First-principles data

[WC] Ta2TiC3 (space group P-3m1): density of states N(E) averaged over approximately EF ± 0.2 eV = 0.314 states/eV per atom
[DFT (PBEsol)] orthorhombic TlI: calculated band gap = 1.8 eV; vs lab value: band gap 2.79 eV
[DFT (PBEsol)] ZrTi2N3 (space group P2/m): density of states N(E) averaged over approximately EF ± 0.4 eV = 0.403 states/eV per atom
[DFT-LDA] Ni5Te8 (space group C2/m) (remark: doubtful: it includes the strain energy of another functional's geometry): ΔHf = -0.2 eV per atom
[CHGNet 0.3.0 (machine-learned potential)] Mo6SbS8 (space group R-3), +4.5% biaxial strain in the (0001) plane, other dimensions held: strain energy per atom = 11.07 meV atom⁻¹, mean in-plane normal stress in the tension-positive convention = 1.944 GPa
[PET-OMAD-S (machine-learned potential)] SiGe2 (space group P3m1): atomic volume = 22 Å³/atom
[DFT (PBE)] Sr2CuTlO5 (space group P4/mmm), on the lattice of Ba2CuTlO5 (remark: doubtful): density of states N(E) averaged over approximately EF ± 0.2 eV = 0.501 states/eV per atom
[DFT (PBEsol)] NdIr3B2 (space group P6/mmm): ΔHf = -0.7 eV per atom
[DFT (PBEsol)] WCoAl2 (space group P4/mmm): density of states N(E) averaged over approximately EF ± 0.2 eV = 0.526 states/eV per atom, mean Fermi speed = 4.202 10⁵ m/s
[r2SCAN meta-GGA] SnGeSi2O8 (space group P3), +2.4% biaxial strain in the (0001) plane: out-of-plane strain normal to (0001) = -0.743 %
[DFT (PBEsol)] chalcopyrite AgGaSe2, +0.8% uniaxial strain along [100]: c lattice constant = 11.11 Å, calculated density = 5.688 g/cc, mean NN distance = 2.478 Å, min. Ga–1NN distance = 2.437 Å, maximum distance from Ga to its first-shell neighbors = 2.438 Å, mean lateral strain ε_lat = -0.344 %; vs lab value: unstrained AgGaSe2 (chalcopyrite, I-42d): a = 5.985, c = 10.9 Å (298 K), density 5.7 g/cm³ (298 K)
[r2SCAN+SOC] La4BiSb (space group Cmcm): calculated band gap = 0.0 eV
[DFT-LDA] TaCo2Al (space group P4/mmm): total magnetic moment per atom = 0.0 μ_B/atom; vs lab value: TaCo2Al (L2_1, Fm-3m): saturation moment per atom 0.375 μB
[DFT (PBE)] cubic spinel Ge3N4: cell length a = 8.314 Å, calculated density = 6.333 g/cc, mean NN distance = 1.945 Å; vs lab value: a = 8.213 Å (γ, spinel), density 6.57 g/cm³ (γ, spinel)
[revTPSS] VSnO4 (space group Cmmm), +3.6% shear strain between [100] and [001]: calculated band gap = 0.3 eV
[r2SCAN meta-GGA] SnSeO5 (space group Pnma), on the lattice of SnSO5: calculated smallest direct gap = 0.834 eV
[PET-OMAD-S (machine-learned potential)] Ag5CuSn2 (space group Pmm2), -3% biaxial strain in the (100) plane, other dimensions held: strain energy per atom = 23.29 meV atom⁻¹, mean in-plane normal stress in the tension-positive convention = -7.727 GPa
[DFT (PBE)] Mn6RuPtO2 (space group P4/mmm): density of states N(E) averaged over approximately EF ± 0.2 eV = 0.716 states/eV per atom, spin polarization ratio near the Fermi energy = 22.45 %, maximum site-projected spin moment = 3.522 μB
[DFT (PBE)] CuY2SnS6 (space group P-6m2): density of states N(E) averaged over approximately EF ± 0.2 eV = 0.372 states/eV per atom
[DFT (PBE)] rutile TiO2 (space group P42/mnm), at 2.5 GPa: relative volume change = -1.191 %
[r2SCAN meta-GGA] Pb3GeSn2 (space group Cm): average distance from the Pb site to its 4 nearest neighbors = 2.919 Å
[r2SCAN+D3(BJ)] Al3B3N4As2 (space group P3m1), at 4.5 GPa: calculated band gap = 0.0 eV
[DFT (PBEsol)] CaCdC2O6 (space group R-3), +0.5% biaxial strain in the (10-10) plane: c lattice constant = 16.57 Å, calculated density = 3.804 g/cc, mean NN distance = 1.500 Å, min. Ca–1NN distance = 2.344 Å, maximum distance from Ca to its first-shell neighbors = 2.350 Å, out-of-plane strain normal to (10-10) = -0.489 %
[PET-MAD-S 1.6 (machine-learned potential)] InAlNSb (space group P3m1): ΔHf = -0.1 eV per atom